At the r2SCAN+rVV10 level, the Mössbauer hyperfine parameters of 197Au in AuBa₄Se₃ [Pm-3m, no. 221] shows a quadrupole splitting (Au) of 0.00 mm/s.
At the DFT (r2SCAN) level, the Mössbauer hyperfine parameters of 197Au in AuAgCu₄ [F-43m, no. 216] shows a quadrupole splitting (Au) of 0.00 mm/s.
At the DFT (r2SCAN) level, the Mössbauer hyperfine parameters of 197Au in Au₂HfMg [Fm-3m, no. 225] shows a quadrupole splitting (Au) of 0.00 mm/s.
According to r2SCAN+rVV10, the Mössbauer hyperfine parameters of 197Au in AuCa₂Sb [Fm-3m, no. 225] has a quadrupole splitting (Au) of 0.00 mm/s.
According to DFT (r2SCAN), the 197Au Mössbauer spectrum of LaAg4Au [F-43m] has a quadrupole splitting (Au) of 0.00 mm/s.
At the r2SCAN+rVV10 level, the Mössbauer hyperfine parameters of 197Au in AuSrBaSb [F-43m, no. 216] shows a quadrupole splitting (Au) of 0.00 mm/s.
According to DFT (r2SCAN), the Mössbauer hyperfine parameters of 197Au in ZnAuPtPd [F-43m, no. 216] has a quadrupole splitting (Au) of 0.00 mm/s.
According to DFT (r2SCAN), the Mössbauer hyperfine parameters of 197Au in AuLiSb [F-43m, no. 216] has a quadrupole splitting (Au) of 0.00 mm/s.
At the DFT (r2SCAN) level, the Mössbauer hyperfine parameters of 197Au in InAuScY [F-43m, no. 216] shows a quadrupole splitting (Au) of 0.00 mm/s.
According to DFT (r2SCAN), the Mössbauer hyperfine parameters of 197Au in SnAuPdCa [F-43m, no. 216] has a quadrupole splitting (Au) of 0.00 mm/s.
According to DFT (r2SCAN), the Mössbauer hyperfine parameters of 197Au in InAuNiY [F-43m, no. 216] has a quadrupole splitting (Au) of 0.00 mm/s.
According to DFT (r2SCAN), the Mössbauer hyperfine parameters of 197Au in AuRhMgY [F-43m, no. 216] has a quadrupole splitting (Au) of 0.00 mm/s.